With HSE06 on r2SCAN geometries, we obtain for an In atom (neighbours O at 2.06, 2.07, 2.12, 2.19 and 2.19 Å; nearest metal Ga at 2.90 Å; 4.53 Å from the defect) at an O vacancy (charge +1; the missing O was bonded to 2 In and 1 Ga; nearest metals Ga at 1.7 Å, In at 2.0 Å, In at 2.3 Å, Ga at 3.3 Å and Zn at 3.8 Å) in low-density amorphous InGaZnO4 (4.75 g/cm³) (remark: not checked against measurements; a learned potential made the glass; this method's Ga and In couplings were 30 to 70% too small in two measured radicals; the isotropic part lacks core polarization; this form is never the stable one in HSE06) an isotropic ¹¹⁵In hyperfine coupling of 54.0 MHz, a principal ¹¹⁵In hyperfine value (smallest in size) of 52.4 MHz, a principal ¹¹⁵In hyperfine value (middle in size) of 52.5 MHz and a principal ¹¹⁵In hyperfine value (largest in size) of 57.1 MHz.
Calculations on the gas-phase addition reaction of MoOCl4 with CH3OH giving Mo(CH3O)(OH)Cl4 with ωB97X-D3(BJ) yield a Hirshfeld charge on the Mo in the first reactant of 0.82 e, a H-O distance (reacting bond in the second reactant) of 0.96 Å and a H-O Mayer bond order (reacting bond in the second reactant) of 0.98.